{"compound": "bare amorphous InGaZnO4", "system": "surface O atom (bonded to 2 Ga, and to In of the adsorbate; 0.3 Å below the adsorbate-free surface's top heavy atom) beside intact adsorbed (3-dimethylaminopropyl)dimethylindium, coverage 0.86 per nm²", "method": "r²SCAN on r²SCAN+rVV10 geometries", "remark": "one small patch, and a learned potential made the glass; partly dissociated, with a bond stretched by over 18%; at best metastable, as a reacted form is lower", "Bader charge of O (ground state) [e]": -1.28, "Bader charge of O (with the core hole, counting its charge) [e]": -0.79}
{"compound": "a-SiO2 (4.1 Si-CH3/nm²)", "system": "O atom (in C5H8O2; bonded to C, and to Si of the surface) of reacted acetylacetone (enol) (turned into C6H11O2 (with CH3 from the slab, on Si)), coverage 0.69 per nm²", "method": "r²SCAN on r²SCAN+rVV10 geometries", "remark": "one small patch, and a learned potential made the glass; other products may be lower", "Bader charge of O (ground state) [e]": -1.41, "Bader charge of O (with the core hole, counting its charge) [e]": -0.79, "adsorbate's gain of Bader electrons with the core hole (which overstates the charge transfer)": 0.23}
{"compound": "hydroxylated (-111) surface of monoclinic HfO2 with 2.3 terminal and 2.3 bridging OH groups per nm²", "system": "O atom (in C8H13HfO; bonded to C and Hf, and to Hf of the surface) of the adsorbed product of the step O-H* + Hf(MeCp)2Me(OMe) → O-Hf(MeCp)Me(OMe)* + MeCpH, coverage 0.76 per nm²", "method": "r²SCAN on r²SCAN+rVV10 geometries", "remark": "the product may have lower forms", "Bader charge of O (ground state) [e]": -1.24, "Bader charge of O (with the core hole, counting its charge) [e]": -0.74, "adsorbate's gain of Bader electrons with the core hole (which overstates the charge transfer)": 0.22}
{"compound": "alpha-Al2O3", "system": "carbon substitutional on aluminum neighboring a missing oxygen atom, charge +1", "method": "r²SCAN", "Bader charge of O (mean over 2 atoms 1.9 Å from the defect's centre) [e]": -1.42, "Bader charge of Al (one atom 2.4 Å from the defect's centre) [e]": 2.48, "Bader charge of Al (mean over 2 atoms 2.5 Å from the defect's centre) [e]": 2.49, "Bader charge of O (mean over 4 atoms 2.6 Å from the defect's centre) [e]": -1.67, "Bader charge of O (one atom 2.7 Å from the defect's centre) [e]": -1.64, "Bader charge of O (mean over 2 atoms 3.1 Å from the defect's centre) [e]": -1.68}